First-principles data

A-La2O3, Hf-Y pair (Hf_La–Y_La), charge 0, spin 1/2, about C1 symmetry, nucleus: La with 7 O at 2.37 to 3.11 Å, 3.62 Å from the atom with the most spin by DFT-HSE06 (remark: the isotropic part lacks core polarization) → isotropic part of the ¹³⁹La hyperfine tensor 51.9 MHz, b(¹³⁹La) (A∥ = a_iso + 2b) 7.64 MHz